Computed values

cubic SrTiO3 (Pm-3m) with Zr on 6.25% of the Ti sites (1.0×10²¹ cm⁻³) (periodic array of neutral dopants, at the undoped r2SCAN lattice, no spin-orbit coupling) was studied in HSE06 on r2SCAN geometries (remark: not checked against measurements), where its calculated E_C − E_V of the undoped host equals 3.306 eV.
Within HSE06 on r2SCAN geometries, AlN (P63mc) with Ge on 6.25% of the Al sites (3.0×10²¹ cm⁻³) (periodic array of neutral dopants, at the undoped r2SCAN lattice, no spin-orbit coupling) (remark: not checked against measurements) is found to have a calculated E_C − E_V of the undoped host of 5.584 eV.
2H-WSe₂:V (P63/mmc, [V] = 6.7×10²⁰ cm⁻³, 4.17% of W sites) (layered bulk, neutral dopants in a periodic supercell, undoped r2SCAN+rVV10 lattice parameters, without SOC) was studied in LAK on r2SCAN+rVV10 geometries (remark: not checked against measurements), where its calculated E_C − E_V of the undoped host equals 1.201 eV.
Within HSE06 on r2SCAN geometries, cubic BN (F-43m) with C on 6.25% of the B sites (5.3×10²¹ cm⁻³) (periodic array of neutral dopants, at the undoped r2SCAN lattice, site symmetry 3m, no spin-orbit coupling) (remark: not checked against measurements) is found to have a calculated E_C − E_V of the undoped host of 5.787 eV and a calculated energy gap between the highest occupied and lowest unoccupied bands of the doped cell on the k-point mesh of 1.377 eV.
MgZnO₂ (Pmc2₁) with 1.56% F on the O site, 6.6×10²⁰ F atoms/cm³ (ordered alloy, periodic array of neutral dopants, site beside 2 Mg and 2 Zn, at the undoped r2SCAN lattice, site symmetry m, no spin-orbit coupling) was studied in r²SCAN (remark: not checked against measurements), where its calculated E_C − E_V of the undoped host equals 2.659 eV.
BAs:Mg (F-43m, [Mg] = 2.3×10²¹ cm⁻³, 6.25% of the B sublattice) (neutral dopants on a regular lattice, r2SCAN cell of the dopant-free crystal, SOC off) was studied in TASK on r2SCAN geometries (remark: not checked against measurements), where its calculated E_C − E_V of the undoped host equals 1.574 eV.
ZnTe (F-43m) with As on 3.12% of the Te sites (5.6×10²⁰ cm⁻³) (periodic array of neutral dopants, at the undoped r2SCAN+rVV10 lattice, no spin-orbit coupling) was studied in LAK on r2SCAN geometries (remark: not checked against measurements), where its calculated E_C − E_V of the undoped host equals 2.136 eV.
Within TASK on r2SCAN+rVV10 geometries, 2H-MoTe2 (P63/mmc) with N on 1.56% of the Te sites (4.1×10²⁰ cm⁻³) (bulk layered crystal, periodic array of neutral dopants, at the undoped r2SCAN+rVV10 lattice, no spin-orbit coupling) (remark: not checked against measurements) is found to have a calculated E_C − E_V of the undoped host of 1.085 eV.